DFT results

a (010)-oriented ordered PbZr₀.₅Ti₀.₅O₃ surface (Amm2) (4.0 Å thin film) was studied in DFT-PBEsol, where its electron affinity equals 3.7 eV. Al3 As4 B1 (P-43m) was studied in PET-OMat-S (machine-learned potential), where its vt (polycrystal) equals 3.557 km s⁻¹ and its Debye temperature derived from elastic moduli equals 425.7 K. Pt1 Se4 Sn1 (P2/m) was studied in rev-vdW-DF2, where its average DOS within approximately ±0.2 eV of the Fermi level equals 0.095 states/eV per atom. Within DFT-PBEsol, a (100)-oriented Nb1 O4 Ti1 surface (Cmmm) (6.6 Å thin film) is found to have an average nearest-neighbor distance of 1.896 angstrom, a z_max − z_min of the slab's atomic positions of 6.227 angstrom and a minimum nearest-neighbour distance of 1.810 angstrom. Ba substituting for Cs (15-fold site) in Cs4Au6S5 (P31m) (25% Ba) was studied in DFT-r2SCAN, where its a-axis lattice constant equals 10.51 angstrom, its c-axis lattice parameter equals 4.995 angstrom, its average distance from the dopant site to its 15 nearest neighbors equals 3.974 angstrom and its relative change in volume per atom equals -4.837 %. A sheet of Ga2TeSe (P3m1) (2 layers) was studied in HSE06@PBE, where its electron affinity equals 3.7 eV. vacancy-ordered double perovskite rubidium hexachloropalladate(IV) was studied in DFT-PBEsol, where its E_f equals -1.3 eV per atom. Within DFT (LDA), the (110) surface of NiCu2 (Fm-3m) (5.6 Å film) is found to have a calculated energy band gap of 0.0 eV. Within DFT (LDA), rammelsbergite (NiAs2) (Pnnm) (remark: doubtful: it includes the strain energy of another functional's geometry) is found to have an E_f of -0.3 eV per atom. A 2D form of Ga1 Sb1 Se2 Te1 (Cm) (1L) was studied in PBE+D3(BJ) (remark: doubtful), where its ionisation energy equals 4.8 eV. Within DFT-r2SCAN, Si6 Ta1 Ti1 V1 (P2) is found to have a calculated energy band gap of 0.0 eV. A (0001)-oriented film of elemental lithium (Li) (around 10 angstroms thick, outermost lithium swapped out for scandium) was studied in DFT-PBE, where its vacuum work function equals 3.8 eV. Within SevenNet-0 (machine-learned potential), FePdSn4 (I422) is found to have a stiffness matrix element C44 of 7.44 GPa and a highest Gamma-point phonon wavenumber of the calculated cell of 155.9 1/cm. Within DFT (LDA), a (100)-oriented Si4 Ta1 W1 surface (Cmmm) (4.6 Å thin film) is found to have a vacuum work function of 4.7 eV. Within DFT-PBE, the point defect Na_Li (site 1 of 2) in ordered LiTa₀.₅Nb₀.₅O₃ (R3) (site fraction 1/8) is found to have a substitution energy of 0.7 eV. Ge1 Ti1 W1 (P-62m) was studied in PET-OMat-S (machine-learned potential), where its shear modulus (VRH average) equals 71.39 GPa, its E_VRH equals 189.8 GPa, its stiffness matrix element C11 equals 295.0 GPa, its stiffness matrix element C12 equals 159.2 GPa, its stiffness matrix element C13 equals 141.0 GPa and its stiffness matrix element C33 equals 220.4 GPa.